Within PBE0-D3(BJ)/SMD//B3LYP-D4, H3O⁺-assisted cleavage of the Ti–O bond by HF in water for the TiF3-OTi(OH)3 cluster model of TiO2 (with 3 extra waters treated explicitly, 1 mol L⁻¹ preassembled etchant, metal first coordinates the incoming group) (remark: this method missed its lab check; the metal has fewer neighbors than in many solids, so may react far more easily than its film; the metal may hold too few waters; ωB97M-V's barriers on metals are below measured ones; forms with a further bridge, which can be much lower, were left out) is found to have a ΔG‡(25 °C, largest rise from reactants or any earlier minimum) of 49.3 kJ/mol and a decadic logarithm of the Eyring–Polanyi rate per bond in s⁻¹ at 25 °C with the pre-formed etchant complex at 1 mol dm⁻³ of 4.2.

A vanadium-on-yttrium substitution in cubic yttria in Ia-3 (Y site with O coordination number 6 and average bond distance 2.28 Å, supercell moment 0 μB for charge +2, 1 μB for charge +1) was studied in DFT-r2SCAN (remark: such values missed their lab check), where its free-to-bound emission linewidth at 0 K (electron capture in charge state +2) equals 0.56 eV.

An ordered monolayer of the phosphonic acid C12H24F3O3P (R-PO(OH)2 → RPO3H* + ½ H2, R = 12,12,12-trifluorododecyl) on Cu(100) (clean surface) (packing density 3.94 molecules/nm², 1 per supercell) was studied in r2SCAN+rVV10 on rev-vdW-DF2 geometries (remark: this kind of calculation missed its lab check; such changes were mostly too negative), where its coating-induced work function change equals -0.04 eV.

An aluminum-on-germanium substitution in alpha-quartz germania (total magnetic moment 1 μB for q = 0 and 0 μB for q = -1) was studied in DFT-r2SCAN (remark: from an extrapolated curve; such values missed their lab check), where its relaxation energy in charge state 0, from the equilibrium geometry of charge state -1 equals 0.54 eV and its Huang–Rhys factor on the q = 0 potential energy surface, starting from the q = -1 structure equals 13.

Within r2SCAN molecular dynamics, the recoil ejection of HfCl2 from the surface of rearranged form of bare monoclinic HfO2(001), then modified (added HCl: 5.7 per nm²) (kick along the outward normal to the group HfCl2 as a whole with ligands that it shared with its neighbours, which has 5 Hf-O and 1 Cl-Hf bonds to the surface and whose Hf lies 2.20 Å below the highest atom, 1.06 nm² cell at 0 K, one trajectory after a recoil of 10.75 eV, the departing fragment being the kicked atoms with any ligands that hung on them, less any that have broken away) (remark: may be off, as the trajectory didn't conserve energy well) is found to have a M_frag (atomic spheres) at 317.39 fs of 0.00 Bohr magnetons, a M_frag (atomic spheres) at 498.89 fs of 0.00 Bohr magnetons and a M_frag (atomic spheres) at 601.79 fs of 0.00 Bohr magnetons.

Within HSE06 on r2SCAN+rVV10 geometries, HfO2 in the monoclinic P21/c structure with 3.12% O-site vacancies, uncompensated (epitaxially matched to polar-phase (111) at +2% in-plane biaxial strain, oriented to minimize its own energy, Hf32O62 cell) (remark: not checked against measurements) is found to have a highest occupied state relative to that of the polar Pca2_1 film (anion alignment) of 0.24 eV and a conduction band edge relative to that of the polar Pca21 film, with levels aligned at the anions of 0.20 eV.

Within DD-RSH-CAM, an interstitial tungsten atom in molybdite (molybdenum(VI) oxide) (remark: a lower state may be missing; a further charge may be stable; this method missed its lab check) is found to have an upper limit of the stable charge-state range of 6 e and a minimum stable charge q_min of 0.00 e.

Sc,Mo-codoped polar orthorhombic ZrO2 (Pca2₁) with 12.5% Sc and 6.25% Mo on the cation sites (zero stress, one Zr26Sc4Mo2O64 special quasirandom structure (SQS)) was studied in DFT-PBEsol, where its one third of the trace of the static dielectric tensor at fixed strain equals 28.0, its static k value along the long a-axis at fixed strain equals 22.8, its ε22^S (static) equals 30.6 and its clamped static relative permittivity along the polar axis c equals 30.6.

Within HSE06 ΔSCF, an added Al atom (bonded to 5 O at 1.72 to 1.95 Å; 0.2 Å into the amorphous SiO2 from the interface) at an O vacancy with 2 Al in place of Zr and Hf beside it (charge -2; 0.8 Å into the orthorhombic Hf0.5Zr0.5O2 from the interface) in a stack of orthorhombic Hf0.5Zr0.5O2(100)/amorphous SiO2 stack (remark: atoms' shifts narrowly missed their lab check; one small model of the interface; the alloy is an ordered stand-in; includes a wider rearrangement of the stack; atoms move off their sites) is found to have a core-level Al 2p binding energy (from the valence band maximum of orthorhombic Hf0.5Zr0.5O2, calibrated to one measured line) of 71.16 eV.

Within DFT-HSE06, zirconium on a lattice site in cubic diamond (carbon) (charge +1, spin 1/2, about Cs symmetry, nucleus: C with 4 C at 1.51 to 1.55 Å, 2.19 Å from the atom with the most spin, mean of 2 alike) is found to have a principal ¹³C hyperfine coupling constant of smallest magnitude of 4.17 MHz, a middle principal component of the carbon-13 HFC tensor (ordered by magnitude) of 4.35 MHz, a largest-magnitude principal value of the ¹³C hyperfine tensor of 10.6 MHz and a core-polarization contribution to the ¹³C isotropic hyperfine coupling constant of -1.69 MHz.

Within r2SCAN molecular dynamics, the recoil ejection of Al from the surface of reconstructed variant of OH-bearing amorphous Al2O3 (Al bonded to 4 O atoms of the slab and 3.04 Å lower than the highest atom, initial velocity along the outward normal, 1.11 nm² supercell, T = 0 K) (remark: not checked against measurements; it probably comes clear as an ion, and the cost of making it neutral is counted; a learned potential made the glass) is found to have an outward kinetic energy of escaped aluminum (estimated, 20.33 eV recoil) of 0.12 eV.

Within harmonic transition-state theory on optB88-vdW//rev-vdW-DF2, the reaction HCOOH* → HCOO* + H* on Mo(321) precovered with 1.8 acac per nm² (1.67 nm² cell, acac: acetylacetonate) (remark: the same calculation in rev-vdW-DF2 missed its lab check on clean surfaces' barriers; the layer has a lower arrangement that the search missed) is found to have a lg(k_fwd/s⁻¹) at 200 °C of 8.7, a lg(k_fwd/s⁻¹) at 300 °C of 9.4, a lg(k_fwd/s⁻¹) at 400 °C of 9.9 and a log10 of the backward rate constant in site⁻¹ s⁻¹ at 300 °C and unit coverages of -3.8.

Within DFT-PBEsol, V on W's site at the 1/2⟨111⟩ 71° mixed dislocation in W in Im-3m (Burgers vector 1/2⟨111⟩, line along ⟨111⟩, glide plane (110), one defect per 8.2 Å of line) is found to have a shortest interatomic distance to V in the bulk crystal of 2.71 angstrom and a Löwdin charge of V in the bulk of 0.33 e.

Within r2SCAN + T-matrix and Boltzmann transport, a tungsten-on-silicon substitution in 4H-silicon carbide (4H, Si(k) site, charge state +1, 1 unpaired electron, free-carrier scattering neglected, defect concentration 1×10²⁰ cm⁻³, directionally averaged) (remark: this method missed its lab check on dopants that give free carriers; the defect's scattering is probably a little low; leaves out scattering by the defect's spin or reorientation; rough, as its electronic state depends on the k-points) is found to have a kL (T = 200 K) of 163 W m⁻¹ K⁻¹, a kL (T = 400 K) of 97.3 W m⁻¹ K⁻¹ and a kL (T = 600 K) of 72.6 W m⁻¹ K⁻¹.

Within r2SCAN ΔSCF on r2SCAN+rVV10 geometries, a surface Si atom (bonded to 4 O, and to N of the adsorbate; 1.4 Å below the adsorbate-free surface's top heavy atom) beside intact adsorbed Zr(NMe2)4 on dehydrated a-SiO2 (strained, exposed Si sites, 1.4 free OH nm⁻²) (adsorbate coverage of 0.69 per nm²) (remark: its lab check passed, but had no case like this; one small patch, and a learned potential made the glass; the surface is metastable, as it has a lower form) is found to have a Si 2p3/2 BE (vs. E_vac of the adsorbate-free surface, one-point calibration to experiment) of 108.97 eV, an EB(Si 2p3/2) − EB(substrate Si 2p3/2) of 0.16 eV, a Si 2p3/2 BE shift from the substrate line (initial-state part only) of 0.65 eV and a final-state (screening) contribution to the Si 2p3/2 binding energy shift from the substrate line of -0.49 eV.

Within HSE06 on r2SCAN geometries, carbon-doped BP (F-43m) with a dopant concentration of 6.7×10²⁰ atoms/cm³ (1.56% of the boron replaced) (neutral dopants in a periodic supercell, undoped r2SCAN lattice parameters, without SOC) (remark: not checked against measurements) is found to have an EF relative to the CB edge (undoped host, equal number of excess electrons, jellium countercharge) of 0.201 eV.

Within HSE06-D3(BJ)//r2SCAN+rVV10, the reaction AsH2C(CH3)3(g) + Cl* → AsHC(CH3)3* + HCl(g) (exchange with a surface group; the molecule's H atom bonds to the surface group's Cl atom, and the rest of the molecule stays on the surface) at a surface Ga atom on otherwise bare GaAs(110) (neighbouring As site occupied by H, cell area 1.35 nm²) (remark: not checked against measurements; no saddle was found) is found to have an activation barrier from the adsorbed state of 1.91 eV.

the reaction CH3CH(CH3)OH* → CH3CH(CH3)O* + H* on Ir(111) precovered with 1.9 hfac per nm² (1.61 nm² cell, hfac: hexafluoroacetylacetonate) was studied in rev-vdW-DF2 (remark: this method missed its lab check on clean surfaces' barriers; the clean surface's cell may differ in width), where its ΔETS relative to the clean surface (gas-phase reference for both) equals 0.03 eV.

Within DFT-r2SCAN, a Ga dangling bond (backed by three N) with added NH2 near the interface of HfO2 on GaN(0001) (distance from interface 1 0.7 Å, within GaN, (0001) Ga-face in contact with HfO2) (remark: one site in one model; shallow levels aren't counted; a lower structure may be missing; the passivant also bonds to other atoms; its depth differs with its charge) is found to have a stable charge state q for EF anywhere in the GaN band gap of 0.00 e.

a single Al adatom on Pd(100) was studied in DFT-PBEsol (remark: the same calculation in r2SCAN+rVV10 missed its lab check on metal adatoms), where its adatom adsorption energy E_ads (gas-phase atom as zero, negative if bound) equals -5.847 eV.

In interstitial in a-Ru46W28N26 (initially placed in the largest voids and relaxed, averaged over sites) was studied in RPBE on r2SCAN geometries (remark: the same calculation in r2SCAN missed its lab check; a learned potential made the glass; other atoms move most in some hops; single hops understate the barrier to diffusion), where its minimum single-hop barrier equals 1.97 eV.

The reaction Zr-O + H2 → Zr-H + H-O of one molecule with one Zr-O bond in amorphous Zr2Al2O7 (lowest found in a search over such bonds) was studied in PBE0-D3(BJ) on r2SCAN+rVV10 geometries (remark: the same calculation in r2SCAN+rVV10 missed its lab check on reaction energies; a learned potential made the glass; the search is unsure in glasses with a metal; the attacked bond doesn't fully break), where its overall reaction energy from the free gas molecule and guest-free glass to the product (negative if downhill) equals 0.40 eV.

An O atom (neighbours Ga at 1.82 Å (which has 4 O), Zn at 1.94 Å (4 O), Zn at 1.96 Å (4 O)) in amorphous InGaZnO4 with a low mass density of 5.24 g cm⁻³ (defect-free, melt-quenched sample 7, broadened by 1 eV, energy scale aligned to the experimental peak of ZnO) was studied in r2SCAN with a full core hole (remark: not checked against measurements; a learned potential made the glass), where its absolute height of the 1st of 3 peaks in the oxygen K-edge absorption spectrum equals 0.96 Mb, its O K-edge absorption cross section at the 2nd of 3 peaks equals 0.94 Mb and its maximum cross-section of the 3rd of 3 peaks in the O K-edge absorption spectrum equals 0.37 Mb.

The reaction Zr(NMe2)2* + F* + Ga(NMe2)3(g) → Zr(NMe2)3* + GaF(NMe2)2(g) at a top Zr atom (originally bonded to 6 F) on (-111) face of β-ZrF4 (A = 1.80 nm² per surface cell) was studied in ωB97M-V//r2SCAN+rVV10 (remark: not checked against measurements; a state may be metastable), where its reaction energy of the ligand's uptake equals 0.81 eV.